We ran DFT-PBEsol on a magnesium substitutional on yttrium (Mg_Y) in M-type yttrium orthotantalate (1-in-4 replacement) and found that its total magnetization of the cell is 0.925 μ_B and its maximum local spin moment is 0.112 μ_B. When a neutral vacancy on the nitrogen sublattice (V_N) (next to 1 In, 4 Sc and 1 Y) in YSc2InN4 (I4/mmm) (cell size N_atoms = 32) is calculated with WC (remark: doubtful), the total magnetization of the cell is 0.395 μ_B and the maximum local spin moment is 0.075 μ_B.